compound  space group  system  method  near-Fermi-level density of states (DOS, window half-width ≈ 0.4 eV) [states/eV per atom]
triclinic Ga₆Al₂N₅As₃  #1  neutral antisite gallium on the aluminum sublattice (next to 4 N), 32-atom supercell  r2SCAN meta-GGA  0.043